First-principles data

formula & space group & case & functional & result & measured \\
\hline
Ta3TiC4 & I4/mmm & - & DFT-PBEsol & density 12.39 g/cm³; mean distance to the nearest neighbour 2.194 Å; lattice constant a 4.408 Å; lattice constant c 8.813 Å; mean distance from the Ti site to its 6 nearest neighbours 2.195 Å & - \\
W2RuPt & Pmm2 & - & DFT-PBE & volume 15.2 Å³/atom & - \\
MoW2 & Immm & - & DFT (r2SCAN) & energy of formation 0.40 eV/atom & - \\
ZnTe (zinc telluride) & - & [111] axis strained uniaxially by +3% & GW (G0W0@PBE) & calculated smallest direct gap 2.060 eV & unstrained ZnTe (F-43m): band gap = 2.26 eV (298 K) \\